First-principles data

Compound; Space group; System; Method; Remark; Result
amorphous SiCN:H dielectric whose H atomic fraction is 39% (represented by Si36N22C28H54); -; one N2 molecule, diffusion bottleneck in a single cell, its center 2.04 Å from the closest atom of the guest-free glass, closest contact d(N–H) = 2.09 Å; r2SCAN+rVV10; "the glass is a bond-switching model; the top is approximate, as no saddle converged"; "length of the hop over the barrier 9.0 Å; largest net move of an atom of the glass in the hop over the barrier 1.9 Å; barrier of that single hop from its shallower side (at coarser settings) 0.56 eV; barrier of that single hop from its deeper side (at coarser settings) 0.57 eV"
atomic N on H/Ge(100)-(2×1) with a single H bonded to every dimer atom; -; coverage 0.78 per nm², reacted: NH (with H from the surface, on Ge); ωB97M-V//r2SCAN+rVV10; "not checked against measurements; other products may be lower"; reactive adsorption energy from the gas (negative if exothermic) -3.82 eV
β-Si3N4; P63/m; As on N's site, on the N site with 3 Si neighbours at a mean 1.74 Å, net spin 1 μB at charge -1 and 0 μB at charge -2, in a metastable form at charge -1; HISS; "one charge is never the lowest (negative U); such values missed their lab check"; "emission width at 0 K (electron capture at charge -1) 0.59 eV; emission width at 0 K (hole capture at charge -2) 0.52 eV"
perovskite BaTiO3; -; stress-free, space group R3m, pseudocubic axes a ≤ b ≤ c; LDA; this method missed its lab check; "lattice constant a 3.948 Å; lattice constant b 3.948 Å; lattice constant c 3.948 Å; volume per formula unit 61.54 Å³"
methylated amorphous SiO2 (a model of SiOCH), with 2.8 Si-CH3 and 1.4 OH per nm²; -; "reaction O-H* + Ru(acac)3 → O-Ru(acac)2* + Hacac (Ru(acac)3 = tris(acetylacetonato)ruthenium) at a full inhibitor layer of bis(dimethylamino)dimethylsilane (bound by SiMe2(NMe2)2 + H* → SiC4H12N* + C2H7N; 0.7 per nm²), 1.45 nm² cell, gas at 10 Pa"; transition-state theory on r2SCAN+rVV10; "not checked against measurements; crowded by its periodic images; one patch of a glass that a learned potential made; the slab may have a lower form; with estimated vibrations"; "Arrhenius activation energy of the reaction from the adsorbed state (250 °C) 2.50 eV; log10 of the prefactor of the reaction from the adsorbed state in s⁻¹ (250 °C) 10.5; log10 of the rate constant of the reaction from the adsorbed state in s⁻¹ (250 °C) -13.6"
the reaction CH3OH* → CH3* + OH* on Ru(0001) precovered with 1.9 (EtCp) per nm²; -; 1.59 nm² cell; rev-vdW-DF2; a structure isn't fully relaxed; "C-O distance in the transition state (breaking bond) 2.46 Å; magnitude of the transition state's imaginary frequency (rigid slab) 224 cm-1; net Bader charge on the adsorbate in the transition state -0.51 e; zero-point correction to the forward barrier -0.18 eV"
slab model of the monoclinic HfO2 (110) surface (P21/c, free-standing, 7 cation layers); -; clean slab; one-shot HSE06 on r2SCAN+rVV10 orbitals and geometries; "not checked against measurements; the k-mesh can miss a band edge"; "electron affinity (from the bulk band edge, face with the higher vacuum level) 1.25 eV; electron affinity (from the bulk band edge, face with the lower vacuum level) 1.19 eV"
InGaZnO4 (amorphous); -; "O atom (bonded to 1 In and 2 Ga; 3.02 Å from the defect) (the higher in coupling of 2 such) at interstitial H (charge +1; as a hydroxyl; nearest metals Ga at 2.5 Å, Ga at 2.6 Å, In at 2.6 Å, Ga at 2.9 Å and Zn at 3.1 Å)"; HSE06 on r2SCAN geometries; "such values missed their lab check; a learned potential made the glass"; quadrupole coupling C_Q of ¹⁷O 4.85 MHz
gaseous Ir(SiH3)(CO)2⁻; -; doublet, anion of: dicarbonyl(silyl)iridium; ωB97X-D3(BJ); -; "Ir-Si distance 2.305 Å; Ir-C distance (center to ligand) 1.883 Å; C-Ir-C angle 157 degrees; C-Ir-Si angle 93 degrees"
aqueous [Zn(C6H4NO2)(H2O)4]⁺; -; "octahedral, singlet, ligand bound by 1 carboxyl O and 1 ring N; ligand, in any protonation state: picolinate"; B3LYP-D4/C-PCM with no outer waters; -; "bond length from Zn to the ligand's carboxyl O 2.076 Å; bond length from Zn to the ligand's ring N 2.099 Å; shortest bond length from Zn to water 2.129 Å; longest bond length from Zn to water 2.181 Å"
bare Cu(111); -; "reaction MoCl5 → MoCl4* + Cl* at a full inhibitor layer of acetic acid (bound by AcOH → C2H3O2* + ½ H2; 6.7 per nm²), less one molecule per cell,, 1.48 nm² cell, gas at 10 Pa"; transition-state theory on rev-vdW-DF2//r2SCAN+rVV10; "not checked against measurements; from a constrained structure, not a true saddle; the adsorbed precursor is ionized, so this holds only at about one per cell; the inhibitors move aside, over an unknown barrier; the product can fall back, so it assumes a further step that takes 1 s; the top may be a constrained point on the way into the layer; with estimated vibrations"; "log10 of the net rate per site in s⁻¹, ignoring competing reactions (250 °C) 2.0; log10 of the net rate per site in s⁻¹, ignoring competing reactions (400 °C) -1.5; log10 of the net rate per site in s⁻¹, ignoring competing reactions (550 °C) -3.6"
[Ru(NH3)6]3+ cation in aqueous media; -; six-coordinate octahedral, total spin 1/2; ωB97M-V/SMD//B3LYP-D4 with no outer waters; -; Wiberg bond order from Ru to ammonia 0.41
hexagonal TaN; P-6m2; structure type WC, [2-1-10] tensile test at a constant 4 GPa confining pressure, otherwise relaxed, stress and strain zeroed after hydrostatic loading; r2SCAN; -; distance between the Ta-N neighbours that the load stretches most (at 27.5% tensile strain) 2.421 Å
O vacancy in the interface region of SiO2 on Si(001), model 2; -; 1.4 Å into the Si from interface 1, total charge 0, reaction: Si-Si + NH3 → Si-NH2 + H-Si; HISS; "one path at one site in one model; the bonds that change differ from those named; may include a change elsewhere in the stack; not checked against measurements"; "energy of the initial state relative to the neutral site alone and NH3 in the gas 0.02 eV; energy of the transition state relative to the neutral site alone and NH3 in the gas 1.42 eV; energy of the final state relative to the neutral site alone and NH3 in the gas 0.47 eV"
hafnon (HfSiO4); -; Al substituting for Si (AlSi), charge 0, spin 1/2, about Cs symmetry, nucleus: Al with 4 O at 1.70 to 1.82 Å, part of the defect, 1.82 Å from the atom with the most spin; PBEsol on HSE06 geometries; "a lower, rearranged state exists; the isotropic part lacks core polarization"; "isotropic ²⁷Al hyperfine coupling a -18.5 MHz; axial ²⁷Al hyperfine coupling b (A∥ = a + 2b) 0.76 MHz"
an extra La atom in organosilicate glass (SiCOH) with CH2 as a quarter of its bridges; -; charge +1, mean over cells; r2SCAN; "not checked against measurements; the glass is a bond-switching model; a lower path may be missing; a saddle is unconfirmed"; barrier to migrate 10 Å from its lowest site 2.72 eV
3C-SiC; F-43m; Pb on Si's site, neutral, 1e20 defects/cm³; HSE06 (partly with r2SCAN force constants) + T-matrix and Boltzmann transport; "the same calculation in r2SCAN missed its lab check; from a small supercell, whose images affect the defect strongly"; "lattice thermal conductivity at 200 K 208 W/(m K); lattice thermal conductivity at 400 K 152 W/(m K); lattice thermal conductivity at 600 K 116 W/(m K)"
aqueous-phase Ge–H bond breaking induced by OH⁻ in the Ge(GeH3)2(SiH3)–H cluster representing SiGe; -; direct mechanism with no adduct intermediate, 3 additional explicit waters, etchant concentration 1 mol/L; ωB97M-V/SMD//B3LYP-D4; "this method missed its lab check; the change with temperature is unreliable; ωB97M-V's barriers for Ge and SiGe are far above those from measured etch rates"; "Gibbs energy barrier at 80 °C (largest rise from the reactants or any minimum reached first) 134.8 kJ/mol; log10 of the Eyring rate per bond in s⁻¹ (80 °C, 1 mol/L of etchant) -7.1"
CO2 on Ir(111) with 3.9 preadsorbed C atoms per nm²; -; lateral cell area: 1.03 nm²; rev-vdW-DF2; "this method missed its lab check on clean surfaces; the search may have missed a lower arrangement of the layer"; "adsorption energy (negative if bound) -0.20 eV; change in adsorption energy from the clean surface (positive if weaker) -0.03 eV"
diamond cubic Si; Fd-3m; As on Si's site next to interstitial C, charge 0, spin 1/2, about Cs symmetry, nucleus: Si with 1 C at 1.86 Å and 3 Si at 2.32 to 2.43 Å, 1.86 Å from the atom with the most spin; HSE06; "sensitive to the k-mesh; the isotropic part lacks core polarization"; "isotropic ²⁹Si hyperfine coupling a 34.7 MHz; axial ²⁹Si hyperfine coupling b (A∥ = a + 2b) -0.56 MHz"
the gas-phase dissociative electron attachment e⁻ + HfHF → HfH + F⁻; -; -; B2GP-PLYP-D3(BJ)//ωB97X-D3(BJ); not checked against measurements; thermochemical threshold energy at 0 K 3.41 eV
MoH2Cl⁻ formation by electron attachment to gas-phase MoH2Cl2 with loss of a neutral chlorine atom; -; -; ωB97M-V//ωB97X-D3(BJ); not checked against measurements; thermochemical threshold energy at 0 K 1.99 eV
gas-phase dissociative ionization e⁻ + GeMe3(SMe) → GeMe3⁺ + SMe + 2 e⁻; -; -; ωB97M-V//ωB97X-D3(BJ); not checked against measurements; thermochemical threshold energy at 0 K 9.60 eV
missing O atom with 2 H atoms added, near the boundary of amorphous Al2O3 on amorphous InGaZnO4; -; 1.6 Å into the a-InGaZnO4 from interface 2; TASK; "one site in one model; a metastable level in HSE06; the passivant doesn't stay bonded at the defect; the same calculation in HSE06 missed its lab check"; transition level above valence band of amorphous InGaZnO4 (+1/0) 1.35 eV